Computed values

| Crystal | Symmetry | System | Theory | Remark | Defect formation energy [eV] |
|---|---|---|---|---|---|
| Cu2Ge2La | No. 139 | neutral lanthanum vacancy defect (Vac_{La}), relative to the pure elements, supercell of 25 atoms | DFT (LDA) | doubtful: it includes the strain energy of another functional's geometry | 4.80 |
| AsO8PSc2 | No. 119 | neutral oxygen vacancy defect (Vac_{O}) (next to 1 P), relative to the pure elements, supercell of 48 atoms | DFT-r2SCAN | - | 5.02 |
| lanthanum nickel borocarbide | No. 139 | neutral lanthanum vacancy defect (Vac_{La}), relative to the pure elements, supercell of 30 atoms | DFT-PBEsol | - | 4.82 |
| CrHfN3Zr | No. 156 | neutral hydrogen interstitial defect (H_{i}), relative to the pure elements, supercell of 24 atoms | DFT (LDA) | doubtful: it includes the strain energy of another functional's geometry | 1.01 |
| GeSi3O8 | Cmmm | neutral Si vacancy (site 1 of 2), 24-atom cell, from the pure elements | DFT-r2SCAN | doubtful: it includes the strain energy of another functional's geometry | 14.78 |
| ordered InSe0.75S0.25 | No. 156 | neutral selenium vacancy defect (Vac_{Se}) (site 2 of 3), relative to the pure elements, supercell of 32 atoms | PBE+D3(BJ) | - | 2.29 |
| InBAl2Sb4 | Pmm2 | neutral B vacancy, 32-atom cell, from the pure elements | MACE-MPA-0 (machine-learned potential) | - | -0.65 |
| AlInO3 | No. 161 | neutral indium vacancy defect (Vac_{In}), relative to the pure elements, supercell of 40 atoms | DFT-PBEsol | - | 8.19 |